La2RhPdB2N2 in P-4m2
functional: BEEF-vdW
N(E) within ~0.4 eV of E_F: 0.335 states/eV per atom

hexagonal Laves phase Mn2Co3Ge in P63/mmc, #194, ε_biax = -1.5% in the (11-20) plane
functional: r2SCAN+rVV10
N(E) within ~0.4 eV of E_F: 0.601 states/eV per atom
degree of spin polarisation around E_F: -46.50 %
largest on-site spin moment: 3.857 μB

Mg6Ir4ZnCdSi4 in Cm, #8
functional: DFT (PBEsol)
N(E) within ~0.4 eV of E_F: 0.231 states/eV per atom

SrCuMnGe2 in F222, #22, F222 site ordering
functional: HSEsol
remark: not the ground state
N(E) within ~0.4 eV of E_F: 0.220 states/eV per atom
degree of spin polarisation around E_F: 27.03 %
largest on-site spin moment: 3.950 μB

C12H8Br2AgN4 in P-1, on the lattice of C12H8Br2CuN4
functional: DFT (r2SCAN)
remark: doubtful: a missing or small moment may come from starting with too little spin, or none
N(E) within ~0.4 eV of E_F: 0.104 states/eV per atom

Cu2ZnGeS4 in Ama2, #40, ε_biax = -0.75% in the (100) plane
functional: DFT (r2SCAN)
N(E) within ~0.4 eV of E_F: 0.310 states/eV per atom
strain energy: 0.745 meV/atom
mean biaxial stress (tension positive): -0.677 GPa

WCo2Rh in I4/mmm, at 5 GPa
functional: LAK
N(E) within ~0.4 eV of E_F: 0.631 states/eV per atom
largest on-site spin moment: 1.915 μB

Ta5Ga6 in Cmmm, #65, under 5 GPa
functional: WC
N(E) within ~0.4 eV of E_F: 0.426 states/eV per atom

Nb4Ni3Rh5 in Pm, on the lattice of Nb4Co5Ni3
functional: DFT (r2SCAN)
N(E) within ~0.4 eV of E_F: 0.914 states/eV per atom

Eu6FeCoC8 in P-1, #2
functional: DFT (r2SCAN)
N(E) within ~0.4 eV of E_F: 1.766 states/eV per atom
degree of spin polarisation around E_F: 83.72 %
largest on-site spin moment: 6.770 μB

Ba2Nb5O9 in P4/mmm, +3% biaxial strain in the (001) plane, other dimensions held
functional: r2SCAN+SOC
N(E) within ~0.4 eV of E_F: 0.190 states/eV per atom
strain energy: 34.49 meV/atom
mean biaxial stress (tension positive): 12.68 GPa

WMo2CrC4 in Cm, #8
functional: hybrid DFT (HSE06)
N(E) within ~0.4 eV of E_F: 0.163 states/eV per atom